Formula	Space group	System	Functional	Result
NbMoSe4	C2/m	sheet, 1 layer	mBEEF	DOS near EF (about ±0.2 eV) 0.539 states/eV per atom
tetragonal YTi2Co2	I4/mmm	-	DFT-HSE06	DOS near EF (about ±0.2 eV) 0.579 states/eV per atom
tetragonal Ag3Te2	P-421m	-	DFT (LDA)	DOS near EF (about ±0.2 eV) 0.723 states/eV per atom
orthorhombic ordered Ta0.5Nb0.5W3	Imm2	(100) surface plane, 7.9 Å film	DFT-PBEsol	DOS near EF (about ±0.2 eV) 0.944 states/eV per atom
YRu4Sn6	I-42m	(001) surface, 9.8 Å film	DFT-HSE06	DOS near EF (about ±0.2 eV) 0.429 states/eV per atom
trigonal YCu2As2	P-3m1	(11-20) surface plane, 4.0 Å film	DFT-PBEsol	DOS near EF (about ±0.2 eV) 0.618 states/eV per atom
tetragonal Co4NiIn5	P4/mmm	(110) surface plane, 8.7 Å film	HSE12	DOS near EF (about ±0.2 eV) 0.199 states/eV per atom; degree of spin polarisation around EF 11.68 %; largest local spin magnetic moment μ_spin 1.929 Bohr magnetons
MAX-phase Zr2GaC	-	(11-20) surface plane, 8.2 Å film	EV93	DOS near EF (about ±0.2 eV) 0.710 states/eV per atom
tetragonal MoPtPdNi	P4mm	(110) surface plane, 7.7 Å film	DFT-HSE06	DOS near EF (about ±0.2 eV) 0.630 states/eV per atom
trigonal SrMgPt2Si2	P-3m1	-	TM	DOS near EF (about ±0.2 eV) 0.371 states/eV per atom
CoTeI	Pmmn	-	DFT (LDA)	DOS near EF (about ±0.2 eV) 0.542 states/eV per atom
hexagonal NbCoGe	P63mc	(11-20) surface plane, 8.0 Å film	DFT-r2SCAN	DOS near EF (about ±0.2 eV) 0.753 states/eV per atom